Computed values

| compound | case | functional | remark | result |
|---|---|---|---|---|
| interstitial O in amorphous InGaZnO4 of low density (5.24 g/cm³) | at a site where it rests at charge 0 as a peroxide ion, with O bonded to Ga at 1.91 Å, Ga at 1.95 Å, and O bonded to In at 2.17 Å, Fermi level at the conduction band minimum, against ½O2 | r²SCAN | a learned potential made the glass; not checked against measurements, and a related check on crystals missed; one site in one model | defect formation energy, q = 0 0.98 eV; defect formation energy, q = -2 -0.70 eV |
| amorphous SiO₂ with 4.1×10¹⁴ OH/cm² | bis(ethylcyclopentadienyl)ruthenium adsorbed on a full inhibitor layer of acetic acid (bound by AcOH + OH* → C2H3O2* + H2O; 3.4 per nm²), less one molecule per cell,, lateral cell area: 1.45 nm² | transition-state theory on rev-vdW-DF2//r2SCAN+rVV10 | not checked against measurements; one patch of a glass that a learned potential made; the slab has a lower form; with estimated vibrations | Arrhenius activation energy Ea,des for desorption of the intact molecule, T = 250 °C 0.58 eV; 150 °C rate constant for desorption as the intact molecule, as log10(k/s⁻¹) 11.3; 250 °C rate constant for desorption as the intact molecule, as log10(k/s⁻¹) 12.7 |
| bare Ru(0001) | inhibitor layer of iodoethane (bound by EtI → C2H4* + I* + ½ H2), 1.57 nm² cell | RPBE//r2SCAN+rVV10 | r2SCAN+rVV10 missed its lab check on layers' densities and losses; the first product reacted further | reaction energy per added molecule from 0 to 0.6 per nm² -1.51 eV; reaction energy per added molecule from 0.6 to 1.3 per nm² -1.28 eV; reaction energy per added molecule from 1.3 to 1.9 per nm² -1.21 eV; reaction energy per added molecule from 1.9 to 2.5 per nm² -1.02 eV; reaction energy per added molecule from 2.5 to 3.2 per nm² 1.20 eV |